DFT results

vdW-DF2 run on KAgH2F4 (I422) finished: Voigt–Reuss–Hill shear modulus = 11.63 GPa, E_Hill = 32.08 GPa, elastic stiffness coefficient c11 = 57.37 GPa, elastic stiffness coefficient c12 = 46.60 GPa, elastic stiffness coefficient c13 = 30.39 GPa
PET-MAD-S 1.6 (machine-learned potential) run on rhombohedral RaSrSTe (R3m) finished: Voigt–Reuss–Hill shear modulus = 17.93 GPa, E_Hill = 46.58 GPa, elastic stiffness coefficient c11 = 59.77 GPa, elastic stiffness coefficient c12 = 25.00 GPa, elastic stiffness coefficient c13 = 30.79 GPa, elastic stiffness coefficient c33 = 54.81 GPa
EAM (force field) run on tetragonal Zr₂TiAu (P4/mmm) finished: Voigt–Reuss–Hill shear modulus = 27.15 GPa, E_Hill = 75.58 GPa, elastic stiffness coefficient c11 = 166.0 GPa, elastic stiffness coefficient c12 = 78.10 GPa, elastic stiffness coefficient c13 = 109.0 GPa, elastic stiffness coefficient c33 = 125.9 GPa
EAM (force field) run on hexagonal Ta₄Cu₃ (P6/mmm) finished: Voigt–Reuss–Hill shear modulus = 25.73 GPa, E_Hill = 72.18 GPa, elastic stiffness coefficient c11 = 209.8 GPa, elastic stiffness coefficient c12 = 106.8 GPa, elastic stiffness coefficient c13 = 61.37 GPa, elastic stiffness coefficient c33 = 230.8 GPa
PET-OMat-S (machine-learned potential) run on CsCuCdTe2 (Cmme) finished: Voigt–Reuss–Hill shear modulus = 5.73 GPa, E_Hill = 15.03 GPa, Hill-averaged Poisson ratio = 0.312, longitudinal sound velocity vl (polycrystalline) = 2.040 km/s, polycrystalline shear wave velocity = 1.066 km/s, Debye temperature from elastic wave velocities = 106.4 K
PET-OMat-S (machine-learned potential) run on CaYPt2 (P4/mmm) finished: Voigt–Reuss–Hill shear modulus = 29.58 GPa, E_Hill = 78.68 GPa, elastic stiffness coefficient c11 = 114.7 GPa, elastic stiffness coefficient c12 = 64.27 GPa, elastic stiffness coefficient c13 = 57.08 GPa, elastic stiffness coefficient c33 = 109.0 GPa
MACE-MPA-0 (machine-learned potential) run on rhombohedral La₂PtSe (R-3m) finished: Voigt–Reuss–Hill shear modulus = 23.63 GPa, E_Hill = 62.74 GPa, elastic stiffness coefficient c11 = 86.65 GPa, elastic stiffness coefficient c12 = 41.65 GPa, elastic stiffness coefficient c13 = 49.02 GPa, elastic stiffness coefficient c33 = 95.38 GPa
PBEsol run on orthorhombic CdAl₂O₄ (Pnma) finished: Voigt–Reuss–Hill shear modulus = 103.2 GPa, E_Hill = 265.6 GPa, Hill-averaged Poisson ratio = 0.288, longitudinal sound velocity vl (polycrystalline) = 7.721 km/s, polycrystalline shear wave velocity = 4.216 km/s
PET-OMat-S (machine-learned potential) run on cubic BaPt₄Cd (F-43m) finished: Voigt–Reuss–Hill shear modulus = 36.58 GPa, E_Hill = 99.62 GPa, elastic stiffness coefficient c11 = 162.6 GPa, elastic stiffness coefficient c12 = 98.53 GPa, elastic stiffness coefficient c44 = 39.97 GPa, Hill-averaged Poisson ratio = 0.361
MACE-MPA-0 (machine-learned potential) run on tetragonal RuRh₂Pt (I4/mmm) finished: Voigt–Reuss–Hill shear modulus = 153.0 GPa, E_Hill = 391.7 GPa, elastic stiffness coefficient c11 = 439.8 GPa, elastic stiffness coefficient c12 = 220.7 GPa, elastic stiffness coefficient c13 = 225.1 GPa, elastic stiffness coefficient c33 = 449.0 GPa
PBEsol run on BeLiAgGeS4 (I-4) finished: Voigt–Reuss–Hill shear modulus = 26.14 GPa, E_Hill = 68.87 GPa, elastic stiffness coefficient c11 = 83.52 GPa, elastic stiffness coefficient c12 = 58.45 GPa, elastic stiffness coefficient c13 = 46.38 GPa
EAM (force field) run on Ta4FeCo (I422) finished: Voigt–Reuss–Hill shear modulus = 49.67 GPa, E_Hill = 134.7 GPa, elastic stiffness coefficient c11 = 223.6 GPa, elastic stiffness coefficient c12 = 169.7 GPa, elastic stiffness coefficient c13 = 114.1 GPa, elastic stiffness coefficient c33 = 188.8 GPa
PBEsol run on orthorhombic Al₃InP₃Sb (Pmm2) finished: Voigt–Reuss–Hill shear modulus = 37.02 GPa, E_Hill = 94.76 GPa, ω_max(Γ) of the simulation cell = 434.4 cm⁻¹, formation energy referenced to the Pmm2 phases of In₄P₃Sb and Al₄P₃Sb = 7.645 meV atom⁻¹, Hill-averaged Poisson ratio = 0.280, estimated Vickers hardness (empirical correlation) = 5.590 GPa
PET-MAD-S 1.6 (machine-learned potential) run on ZnHgTeSe (Cm) finished: Voigt–Reuss–Hill shear modulus = 19.24 GPa, E_Hill = 50.86 GPa, Hill-averaged Poisson ratio = 0.322, longitudinal sound velocity vl (polycrystalline) = 3.272 km/s, polycrystalline shear wave velocity = 1.677 km/s, Debye temperature from elastic wave velocities = 182.7 K
PBEsol run on triclinic CsPbSe₃ (P-1) finished: Voigt–Reuss–Hill shear modulus = 6.43 GPa, E_Hill = 16.67 GPa, Hill-averaged Poisson ratio = 0.296, longitudinal sound velocity vl (polycrystalline) = 2.047 km/s, polycrystalline shear wave velocity = 1.103 km/s
PET-OMAD-S (machine-learned potential) run on cubic B₄AsP₃ (P-43m) finished: Voigt–Reuss–Hill shear modulus = 126.3 GPa, E_Hill = 296.8 GPa, ω_max(Γ) of the simulation cell = 769.9 cm⁻¹, formation energy referenced to the F-43m phases of BP and BAs = 12.40 meV atom⁻¹, Hill-averaged Poisson ratio = 0.175, estimated Vickers hardness (empirical correlation) = 19.07 GPa
PET-OMAD-S (machine-learned potential) run on A15 Mo₃Al finished: Voigt–Reuss–Hill shear modulus = 133.3 GPa, E_Hill = 334.5 GPa, elastic stiffness coefficient c11 = 454.6 GPa, elastic stiffness coefficient c12 = 113.6 GPa, elastic stiffness coefficient c44 = 113.0 GPa, ω_max(Γ) of the simulation cell = 350.5 cm⁻¹
SevenNet-l3i5 (machine-learned potential) run on rhombohedral KOsF₆ (R-3m) finished: Voigt–Reuss–Hill shear modulus = 4.03 GPa, E_Hill = 11.31 GPa, elastic stiffness coefficient c11 = 26.44 GPa, elastic stiffness coefficient c12 = 18.75 GPa, elastic stiffness coefficient c13 = 12.66 GPa, elastic stiffness coefficient c33 = 32.38 GPa
HSE06 run on Ba2FeSbO6 (Fm-3m) (remark: not the ground state) finished: Voigt–Reuss–Hill shear modulus = 91.10 GPa, E_Hill = 229.3 GPa, elastic stiffness coefficient c11 = 243.7 GPa, elastic stiffness coefficient c12 = 115.8 GPa, elastic stiffness coefficient c44 = 115.5 GPa, largest local spin magnetic moment μ_spin = 4.201 Bohr magnetons
HSE06 run on monoclinic AlIn₂GaO₄F₄ (Cm) finished: Voigt–Reuss–Hill shear modulus = 37.34 GPa, E_Hill = 101.7 GPa, ω_max(Γ) of the simulation cell = 757.3 cm⁻¹, Hill-averaged Poisson ratio = 0.361, longitudinal sound velocity vl (polycrystalline) = 5.976 km/s, polycrystalline shear wave velocity = 2.784 km/s
PBEsol run on tetragonal Rb₂ZrCl₄Br₂ (I4/m) finished: Voigt–Reuss–Hill shear modulus = 4.64 GPa, E_Hill = 11.99 GPa, elastic stiffness coefficient c11 = 18.17 GPa, elastic stiffness coefficient c12 = 4.52 GPa, elastic stiffness coefficient c13 = 6.69 GPa
r2SCAN run on monoclinic GaAl₃Sb₄ (Cm) finished: Voigt–Reuss–Hill shear modulus = 32.10 GPa, E_Hill = 80.65 GPa, Hill-averaged Poisson ratio = 0.256, estimated Vickers hardness (empirical correlation) = 4.847 GPa, longitudinal sound velocity vl (polycrystalline) = 4.664 km/s
GFN1-xTB (tight binding) run on rhombohedral GaAl₃P₃Sb (R3m) finished: Voigt–Reuss–Hill shear modulus = 32.04 GPa, E_Hill = 83.56 GPa, elastic stiffness coefficient c11 = 120.1 GPa, elastic stiffness coefficient c12 = 50.45 GPa, elastic stiffness coefficient c13 = 43.02 GPa, elastic stiffness coefficient c33 = 126.5 GPa
MACE-MPA-0 (machine-learned potential) run on tetragonal VNb₂CN₂ (I4/mmm) finished: Voigt–Reuss–Hill shear modulus = 95.74 GPa, E_Hill = 259.0 GPa, elastic stiffness coefficient c11 = 518.4 GPa, elastic stiffness coefficient c12 = 330.5 GPa, elastic stiffness coefficient c13 = 185.5 GPa, elastic stiffness coefficient c33 = 333.5 GPa